DFT results

According to DFT-LDA, a neutral P vacancy (V<sub>P</sub>) (site 2 of 4) in monoclinic Al<sub>6</sub>P<sub>4</sub>AsSb (space group Pm, No. 6) (48-atom supercell, referenced to the pure elements) (remark: doubtful: it includes the strain energy of another functional's geometry) has an energy of formation of 4.29 eV.